First-principles data

- SnMg2I6 (P-31m, #162): r2SCAN+rVV10 shear modulus 9 GPa, Young's modulus 22 GPa
- Ru2Ca2SrO7 (Cmc2_1, #36): r2SCAN+rVV10 bulk modulus 170 GPa
- tetragonal rubidium cadmium fluoride: DFT-r2SCAN calculated band gap 4.0 eV
- Zn2BeSi3As6 (210) surface (Pna2_1, #33): DFT-r2SCAN (remark: may be polar) surface energy 0.8 J/m²
- Hf6N2Po (C222_1, #20): DFT-PBEsol volume 18 Å³ per atom
- CdZn3Ga4Sb4Te4 (Cm): r2SCAN+rVV10 calculated band gap 1.0 eV
- Bi2PbNi (Pnma, #62): DFT-r2SCAN shear modulus 9 GPa, Young's modulus 24 GPa
- Ca7GdOF15 (P-6m2): DFT-r2SCAN density 4.28 g/cm³, energy above competing phases 236 meV/atom
- Hf7PdO16 (P1, #1): DFT-r2SCAN shear modulus 101 GPa, Young's modulus 254 GPa
- LiAsTeO6 (0001) surface (P-31c, #163): HSE06, with the vacuum from r2SCAN+rVV10 electron affinity by HSE06 at the most stable face 4.04 eV
- Be3Hf2Na (R-3m, #166): DFT-r2SCAN density 6.24 g/cm³, energy above competing phases 166 meV/atom, cohesive energy 4.18 eV/atom, states at Fermi level 0.61 per eV per atom
- Ti2Mg6N (P-3m1, #164): DFT-r2SCAN volume 19 Å³ per atom
- ZnK4O3 (011) surface (Cc, #9): DFT-r2SCAN surface energy 0.4 J/m²
- Ca3CuFe12Ti16O48 (Cm): r2SCAN+U density 4.75 g/cm³, energy above competing phases 55 meV/atom
- LaNi4Ga (Cmmm): DFT-r2SCAN density 8.43 g/cm³, energy above competing phases -30 meV/atom, cohesive energy 4.64 eV/atom, states at Fermi level 0.38 per eV per atom
- Cr3Al3Y4F30 (R-3, #148): DFT-r2SCAN shear modulus 29 GPa, Young's modulus 57 GPa
- MgBe12C5N2 (I-4m2): r2SCAN+rVV10 energy of formation -0.5 eV per atom
- HfSiS4 (C2/m): DFT-r2SCAN volume 24 Å³ per atom
- CuNiSb2 (Pnnm, #58): DFT-r2SCAN net moment 0.0 μB per atom
- W2HfB4 (110) surface (Immm, #71): DFT-r2SCAN surface energy 2.4 J/m²
- Cr2Te3O9 (0001) surface (P-3c1, #165): DFT-r2SCAN surface energy 0.0 J/m²
- Os2CoRe (Pmmn, #59): DFT-r2SCAN net moment 0.0 μB per atom
- TcTeS (F-43m, #216): r2SCAN+rVV10 density 6.69 g/cm³, cohesive energy 4.65 eV/atom, states at Fermi level 0.026 per eV per atom
- GeS2 (germanium disulfide) (P2_1/m, #11): r2SCAN+rVV10 net moment 0.0 μB per atom